NiCo2Mo in P4/mmm, #123
functional: PBEsol
average band velocity magnitude at EF: 2.152 10⁵ m/s
G_Hill: 134.0 GPa
Young's modulus E in the Hill approximation: 346.5 GPa
c11: 406.9 GPa
c12: 210.7 GPa
c13: 217.4 GPa

Mn2CoCd in F-43m
functional: PBEsol
remark: not the ground state
average band velocity magnitude at EF: 1.456 10⁵ m/s
largest local magnetic moment (spin contribution): 3.253 μ_B

AlMg in C2/m, #12, lattice parameters set to MgGa values
functional: TPSS
remark: doubtful
average band velocity magnitude at EF: 10.39 10⁵ m/s

Ba2ZnCd in Imm2
functional: r²SCAN
average band velocity magnitude at EF: 3.923 10⁵ m/s